When aluminum-site cadmium in β-Mn-type Mo3Al2C (1 of 8 replaced) is calculated with HSE06, the density of states N(E) averaged over approximately EF ± 0.4 eV is 0.461 states/eV per atom.

When neutral aluminum on the titanium site in monoclinic Ti2NbRu6Al3 (C2/m, no. 12) (calculated in a cell of 24 atoms) is calculated with r2SCAN, the density of states N(E) averaged over approximately EF ± 0.4 eV is 0.619 states/eV per atom.

We ran mBEEF on neutral magnesium on the platinum site (next to 8 Mg and 6 Pt) in tetragonal Mg5IrPt4 (P4/mmm, no. 123) (calculated in a cell of 40 atoms) and found that its density of states N(E) averaged over approximately EF ± 0.4 eV is 0.357 states/eV per atom.

When orthorhombic Hf2Ti2NiPd (Pmn21, no. 31) is calculated with AM05, the density of states N(E) averaged over approximately EF ± 0.4 eV is 1.086 states/eV per atom.

When a neutral Rh-on-Cu antisite (site 3 of 3) in RhCu5 (Cmmm) (36-atom cell) is calculated with PBEsol, the density of states N(E) averaged over approximately EF ± 0.4 eV is 0.649 states/eV per atom.

When a neutral silicon-site vacancy in tetragonal Y4SiSe3 (I4/mmm, no. 139) (calculated in a cell of 32 atoms) is calculated with AM05, the density of states N(E) averaged over approximately EF ± 0.4 eV is 0.423 states/eV per atom.

We ran r2SCAN on magnesium-site indium (13-fold site) in monoclinic Mg6RhAg (C2/m, no. 12) (1 of 24 replaced) and found that its density of states N(E) averaged over approximately EF ± 0.4 eV is 0.308 states/eV per atom.

We ran PBEsol on antimony-site silicon in hexagonal Zr5GeSb3 (P63/mcm, no. 193) (1 of 12 replaced) and found that its density of states N(E) averaged over approximately EF ± 0.4 eV is 0.462 states/eV per atom.

When bismuth-site lead in cubic NiBi2 (Pa-3, no. 205) (1 of 16 replaced) is calculated with PBEsol, the density of states N(E) averaged over approximately EF ± 0.4 eV is 0.559 states/eV per atom.

We ran HSE06 on Ge5SiC2 (Pm) and found that its density of states N(E) averaged over approximately EF ± 0.4 eV is 0.088 states/eV per atom.

We ran PBEsol on a neutral hafnium-site vacancy (site 2 of 2) in rhombohedral Hf2Nb2TiC5 (R3m, no. 160) (calculated in a cell of 40 atoms) and found that its density of states N(E) averaged over approximately EF ± 0.4 eV is 0.248 states/eV per atom.

We ran r2SCAN on a neutral lanthanum-site vacancy (next to 8 La and 4 Mg) in tetragonal Mg4La3 (I4/mmm, no. 139) (calculated in a cell of 35 atoms) and found that its density of states N(E) averaged over approximately EF ± 0.4 eV is 0.935 states/eV per atom.

When a neutral hafnium-site vacancy in orthorhombic HfTiSi4 (F222, no. 22) (calculated in a cell of 36 atoms) is calculated with PBEsol, the density of states N(E) averaged over approximately EF ± 0.4 eV is 0.407 states/eV per atom.

We ran LDA on hafnium-site yttrium in tetragonal Co2HfSi2 (I4/mmm, no. 139) (1 of 5 replaced) and found that its density of states N(E) averaged over approximately EF ± 0.4 eV is 0.589 states/eV per atom.

We ran r2SCAN on a neutral Hf vacancy (13-fold site) in Hf6PtIn2 (P-62m) (27-atom cell) and found that its density of states N(E) averaged over approximately EF ± 0.4 eV is 0.766 states/eV per atom.

When scandium-site niobium (next to 8 Sc and 4 Zr) in tetragonal MgSc4Zr (P4/mmm, no. 123) (1 of 16 replaced) is calculated with PBEsol, the density of states N(E) averaged over approximately EF ± 0.4 eV is 1.377 states/eV per atom.

When germanium-site gallium in tetragonal Hf2Ge (I4/mcm, no. 140) (1 of 8 replaced) is calculated with r2SCAN+SOC, the density of states N(E) averaged over approximately EF ± 0.4 eV is 0.450 states/eV per atom.

We ran LDA on Ir6SnGe (I-42m) and found that its density of states N(E) averaged over approximately EF ± 0.4 eV is 0.656 states/eV per atom.

When a neutral carbon-site vacancy (site 5 of 5) in trigonal NbSi4C5 (P3m1, no. 156) (calculated in a cell of 70 atoms) is calculated with MS1, the density of states N(E) averaged over approximately EF ± 0.4 eV is 0.243 states/eV per atom.

We ran PBEsol on manganese-site chromium in cubic LiCu3MnSe4 (P-43m, no. 215) (1 of 4 replaced) and found that its density of states N(E) averaged over approximately EF ± 0.4 eV is 0.411 states/eV per atom, its spin polarisation of the electronic states near the Fermi level is 85.36 %, its net spin magnetization integrated over the cell is 11 μ_B and its maximum local spin moment is 3.206 μ_B.

We ran HSE06 on a neutral silicon-site vacancy (site 4 of 11) in monoclinic Ge4Si11C (Cm, no. 8) (calculated in a cell of 32 atoms) and found that its density of states N(E) averaged over approximately EF ± 0.4 eV is 0.122 states/eV per atom.

When Co substituting for Ir in Ca4Ir (Pm-3m) (1 in 8) is calculated with HSE06, the density of states N(E) averaged over approximately EF ± 0.4 eV is 0.519 states/eV per atom.

When palladium-site lithium (4-fold site) in trigonal Pd2Si (P31m, no. 157) (1 of 18 replaced) is calculated with HSE06, the density of states N(E) averaged over approximately EF ± 0.4 eV is 0.148 states/eV per atom.

We ran optPBE-vdW on In substituting for Sn (next to 4 Ge) in Sn2Ge3 (C2/c) (1 in 12) and found that its density of states N(E) averaged over approximately EF ± 0.4 eV is 0.173 states/eV per atom.